Task: estimate the r2SCAN result for NiRh2Zn3 (P-3m1).
Answer: lowest principal resistivity ρ$_{min}$ at 300 K (phonon scattering only) 4.83 μΩ cm

Task: estimate the r²SCAN+rVV10 result for orthorhombic Nb$_{2}$Pd$_{3}$Se$_{8}$ (Pbam).
Answer: density 6.50 g/cm^3, E$_{hull}$ (compound itself excluded from the hull) -37 meV atom⁻¹ and crystal binding energy relative to isolated atoms 4.45 eV per atom

Task: estimate the Meep, on r²SCAN result for rhombohedral Nb$_{2}$In$_{4}$C$_{5}$ (R-3m).
Answer: ER of the wire-grid polarizer (WGP) at 365 nm 29.8 dB and transmission of the wire grid at 365 nm 65 %

Task: estimate the a fit to the RPA's screening (on r²SCAN's bands) result for tetragonal BaHfN$_{2}$ (P4/nmm).
Answer: screening parameter 1.36 Å⁻¹